{"compound": "pristine RuAl(110)", "system": "surface Ru atom (bonded to H, 6 Al and 4 Ru; level with the adsorbate-free surface's top heavy atom) beside reacted SiH2 (split into SiH (on Ru) and H (on Ru)), surface coverage 1.00 nm⁻²", "method": "r2SCAN ΔSCF on r2SCAN+rVV10 geometries", "remark": "its lab check passed, but had no case like this; its calibration, in a metal, may not carry over; other products may be lower", "binding energy E_b of the ruthenium 3d5/2 level with respect to the Fermi energy after calibration to one experimental line [eV]": 278.60}
{"compound": "bare Ru(0001)", "system": "surface Ru atom (bonded to 9 Ru, and to O of the adsorbate; 0.1 Å above the adsorbate-free surface's top heavy atom; one of 3 alike) beside the adsorbed product of the step RuO4 → RuO3* + O*, coverage 0.99 per nm²", "method": "PBEsol ΔSCF on r2SCAN+rVV10 geometries", "remark": "its lab check passed, but had no case like this; the product may have lower forms", "binding energy E_b of the ruthenium 3d5/2 level with respect to the Fermi energy after calibration to one experimental line [eV]": 280.04, "Ru 3d5/2 CLS relative to the substrate component [eV]": 0.04}